DFT results

formula & case & method & remark & absolute IR intensity A per cell (E ∥ surface, both directions summed) [km/mol] \\
\hline
SiO₂(101) (α-cristobalite, 4.9 single silanols/nm²) & band of the Si-O stretch of OH bonded to Si (mixed with the bend of OH bonded to Si; motion of the slab's own bonds; 6 modes per cell) at the reacting site after the step O-SiMe3* + [AlMe2(OiPr)]2 → O-Al2Me3(OiPr)2* + SiMe4 (earlier: SiMe3(NMe2) binds at O-H and loses NMe2 as HNMe2), slab model with a cell area of 1.6 nm² & PBEsol & not checked against measurements; the product may have lower forms; rough, from few k-points & 430 \\